{"compound": "WPd2", "space_group": "Immm", "method": "HSE06", "remark": "doubtful: it includes the strain energy of another functional's geometry", "formation energy [eV atom⁻¹]": -0.10}